When the gas-phase dissociative ionization e⁻ + PMe2(NHtBu) → PMe(NHtBu)⁺ + CH3 + 2 e⁻ is calculated with CCSD(T)//ωB97X-D3(BJ) (remark: not checked against measurements), the thermochemical reaction threshold ΔE(0 K) is 9.09 eV. We ran B2GP-PLYP-D3(BJ)//ωB97X-D3(BJ) on the gas-phase dissociative ionization e⁻ + Fe(chd)(CO)3 → Fe(CO)3 + chd⁺ + 2 e⁻ (chd: 1,3-cyclohexadiene) (remark: not checked against measurements; the double hybrid and the other functionals disagree; spin-contaminated) and found that its thermochemical reaction threshold ΔE(0 K) is 11.84 eV. We ran CCSD(T)//ωB97X-D3(BJ) on the gas-phase dissociative electron attachment e⁻ + SeCl(OtBu) → Se(OtBu)⁻ + Cl (remark: not checked against measurements) and found that its thermochemical reaction threshold ΔE(0 K) is 0.78 eV. When the gas-phase dissociative ionization of the Mo(CO)4–pyridine complex to the pyridine radical cation, neutral Mo(CO)4 and 2 electrons (py: pyridine) is calculated with ωB97M-V//ωB97X-D3(BJ) (remark: not checked against measurements), the thermochemical reaction threshold ΔE(0 K) is 10.50 eV. When dissociative electron attachment to gas-phase TaF4(NiPr2) yielding rearranged TaF3(NiPr2)⁻ and F is calculated with ωB97M-V//ωB97X-D3(BJ) (remark: not checked against measurements), the thermochemical reaction threshold ΔE(0 K) is 4.89 eV. We ran r2SCAN-D4//ωB97X-D3(BJ) on the gas-phase dissociative electron attachment e⁻ + PdH(hfac) → Pd(hfac)⁻ + H (hfac: hexafluoroacetylacetonato) (remark: not checked against measurements) and found that its thermochemical reaction threshold ΔE(0 K) is 0.58 eV. We ran PBE0-D3(BJ)//ωB97X-D3(BJ) on the gas-phase ion-pair formation e⁻ + Co(CO)(NO)(NMe3) → Co(NO)(NMe3)⁻ (as loosely held pieces) + CO⁺ + e⁻ (remark: not checked against measurements) and found that its thermochemical reaction threshold ΔE(0 K) is 15.64 eV. When the gas-phase dissociative ionization e⁻ + LaH(tBu)2 → LaH(tBu)⁺ (rearranged) + tBu + 2 e⁻ is calculated with B2GP-PLYP-D3(BJ)//ωB97X-D3(BJ) (remark: not checked against measurements), the thermochemical reaction threshold ΔE(0 K) is 7.30 eV. We ran PBE0-D3(BJ)//ωB97X-D3(BJ) on the reaction AsCl2(NiPr2)(g) + e⁻ → AsCl(NiPr2)⁺(g) + Cl⁻(g) + e⁻ (remark: not checked against measurements) and found that its thermochemical reaction threshold ΔE(0 K) is 6.37 eV. When the gas-phase ion-pair formation e⁻ + Co(NMe2) → Co⁻ + NMe2⁺ (rearranged) + e⁻ is calculated with CCSD(T)//ωB97X-D3(BJ) (remark: not checked against measurements; a ground state's spin is unsure), the thermochemical reaction threshold ΔE(0 K) is 7.29 eV. When the gas-phase dissociative ionization e⁻ + Co(CO)(NO)(py) → Co(CO)(py)⁺ + NO + 2 e⁻ (py: pyridine) is calculated with PBE0-D3(BJ)//ωB97X-D3(BJ) (remark: not checked against measurements; the double hybrid and the other functionals disagree), the thermochemical reaction threshold ΔE(0 K) is 7.28 eV. When the gas-phase dissociative ionization e⁻ + LaH(tBu)2 → La(tBu)2⁺ + H + 2 e⁻ is calculated with PBE0-D3(BJ)//ωB97X-D3(BJ) (remark: not checked against measurements), the thermochemical reaction threshold ΔE(0 K) is 7.30 eV.